Calculated properties

We ran r2SCAN+rVV10 on monoclinic aluminum tantalate (AlTaO4) (P2/c, No. 13) and found that its density is 7.55 g/cm³, its energy above competing phases is 8 meV/atom and its cohesive energy is 7.17 eV/atom. As measured, AlTaO4 (alumotantite, Pbcn) has a density of 7.47 g/cm³.
When tetragonal VHfAs (I4/mmm, No. 139) is calculated with r2SCAN, the density is 10.32 g/cm³, the energy above competing phases is 12 meV/atom, the cohesive energy is 5.51 eV/atom and the states at Fermi level is 0.49 per eV per atom.
When SrCa3Ti4O12 (Pm) is calculated with HSE06, the density is 4.34 g/cm³ and the energy above competing phases is 10 meV/atom.
We ran r2SCAN on SmZn3P3 (P63/mmc) and found that its density is 5.29 g/cm³ and its energy above competing phases is -23 meV/atom.
We ran r2SCAN on Gd2S3-type yttrium oxide (Pnma, No. 62) and found that its density is 5.86 g/cm³, its energy above competing phases is 101 meV/atom and its cohesive energy is 7.12 eV/atom. Experiment gives Y2O3 (Ia-3) a cohesive energy of 7.257 eV per atom (heats of formation). Experiment gives Y2O3 (cubic, Ia-3) a density of 5 g/cm³.
When rhombohedral Ga2Zn2S5 (R3m, No. 160) is calculated with r2SCAN+rVV10, the density is 4.07 g/cm³, the energy above competing phases is 139 meV/atom and the cohesive energy is 3.53 eV/atom.
When tetragonal Ag2Mg9Sr (I41/amd, No. 141) is calculated with r2SCAN, the density is 3.10 g/cm³, the energy above competing phases is -1 meV/atom, the cohesive energy is 2.04 eV/atom and the states at Fermi level is 0.48 per eV per atom.
We ran r2SCAN+rVV10 on LiVP4O12·6H2O (P-1) and found that its density is 2.13 g/cm³, its energy above competing phases is 53 meV/atom and its cohesive energy is 4.52 eV/atom.